- FeRu (P4/mmm): DFT-PBE (remark: doubtful) electronic DOS in a window of about ±0.2 eV centered on the Fermi energy 1.425 states/eV per atom, average vF 4.260 10⁵ m/s